Calculated properties

rev-vdW-DF2 run on rhombohedral Bi2MnSe2Te2 in R3m finished: a-axis lattice constant = 4.195 Å, unit-cell parameter c = 39.58 Å, density = 7.318 g/cm³, mean nearest-neighbour (NN) spacing = 2.887 Å, distance from tellurium to the closest atom in its first coordination shell = 2.916 Å, distance from tellurium to the furthest atom in its first coordination sphere = 3.249 Å
r2SCAN+rVV10 run on trigonal ordered ZrS1.5Se0.5 in P3m1 finished: theoretical direct gap Eg,dir = 1.323 eV
GW (G0W0 from PBE) run on rock-salt sodium bromide in Fm-3m, at 3 GPa finished: theoretical bandgap = 6.94 eV; vs experiment: NaBr (NaCl structure, Fm-3m) at ambient pressure: band gap = 7.5 eV (approximate value)
SevenNet-l3i5 (machine-learned potential) run on tetragonal PbSc2Zn in P4/mmm finished: cell volume per atom = 21.6 Å^3/atom
DFT (PBEsol) run on orthorhombic Ge2PbSn in Pmm2, -1.6% biaxial strain in the (100) plane finished: cell volume per atom = 29.6 Å^3/atom
DFT (r2SCAN) run on RuCo3NiSi10 in Imm2 finished: cell volume per atom = 13.0 Å^3/atom
r2SCAN+rVV10 run on rhombohedral C5Ge2Si6Ta in R3m finished: density of states within about 0.4 eV of the Fermi energy = 0.270 states/eV per atom
DFT-LDA run on cubic AgLi3 in Fm-3m, +2.4% biaxial strain in the (001) plane, other dimensions held finished: density of states within about 0.2 eV of the Fermi energy = 0.381 states/eV per atom, Fermi-surface average of vF = 7.403 10⁵ m/s
DFT-LDA run on Li2PdH4 in I4/mmm finished: cell volume per atom = 8.7 Å^3/atom
DFT (PBEsol) run on LaYNb2O8 in P2, +1.5% biaxial strain in the (100) plane, other dimensions held finished: electron effective mass m* = 1.86 mₑ
LAK run on trigonal CNNb2 in P-3m1, +2% biaxial strain in the (0001) plane, other dimensions held finished: theoretical bandgap = 0.00 eV
DFT (PBEsol) run on orthorhombic ordered GeS0.4Se0.6 in Immm, at 0.5 GPa finished: a-axis lattice constant = 3.856 Å, cell length b = 5.463 Å, unit-cell parameter c = 19.29 Å, density = 5.429 g/cm³, mean nearest-neighbour (NN) spacing = 2.705 Å
DFT (PBEsol) run on MgZnO2 in P3m1, at 8 GPa finished: volumetric strain = -5.307 %
PET-OMat-S (machine-learned potential) run on monoclinic ordered Ta0.25Nb0.75As0.5P0.5 in Cm, +2.25% biaxial strain in the (010) plane, other dimensions held finished: strain-induced change in total energy = 19.62 meV per atom, avg. in-plane stress (+ = tension) = 7.814 GPa
PET-OMat-S+D3(BJ) (machine-learned potential) run on GaTe (gallium(II) telluride), two-dimensional crystal, +2.4% biaxial strain in its plane (remark: without LO-TO splitting) finished: top zone-centre optical mode = 272 cm^-1
BLYP run on tetragonal NaTcO4 (sodium pertechnetate) in I4_1/a, at 3 GPa finished: directionally averaged hole effective mass (harmonic mean) = 2.653 mₑ
HSE06@PBE run on ordered Sn0.5Ge0.5Se2, two-dimensional crystal finished: theoretical bandgap = 0.77 eV
GFN1-xTB (tight binding) run on tungstenite (tungsten disulphide) in P6_3/mmc (remark: doubtful: it relaxed to a cell whose proportions differ from the given one's by over 8%) finished: elastic constant C33 = 81.85 GPa, elastic constant C44 = 12.39 GPa, ν (Hill average) = 0.256
GFN1-xTB (tight binding) run on Ru (ruthenium metal) finished: min. optical phonon freq. at Γ (imag. as negative) = 157.9 cm^-1
SevenNet-l3i5 (machine-learned potential) run on cubic ordered InSb0.25P0.75 in P-43m, on the lattice of In4SbAs3 finished: longitudinal sound speed in the polycrystalline material = 3.864 km s⁻¹, vt (polycrystal) = 2.370 km s⁻¹, Debye temperature ΘD from the average sound velocity = 247.3 K
HSE06+D3(BJ) run on Sb2Te3 (antimony tritelluride), two-dimensional crystal finished: electron affinity = 4.07 eV
DFT (PBEsol) run on Zr4Pt3NiGe4 in R3m finished: electron effective mass m* = 1.25 mₑ
SevenNet-0 (machine-learned potential) run on monoclinic InLu3O6 in Pm finished: cell volume per atom = 14.1 Å^3/atom
PBE+D3(BJ) run on 1T-SnSe2 in P-3m1, +1.5% uniaxial strain along [11-20] finished: a-axis lattice constant = 3.847 Å, unit-cell parameter c = 5.965 Å, density = 5.955 g/cm³, mean nearest-neighbour (NN) spacing = 2.725 Å, distance from selenium to the closest atom in its first coordination shell = 2.725 Å, distance from selenium to the furthest atom in its first coordination sphere = 2.744 Å; vs experiment: unstrained SnSe2 (P-3m1): a = 3.81, c = 6.14 Å (single crystal); unstrained SnSe2 (trigonal, P-3m1): density = 6.01 g/cm³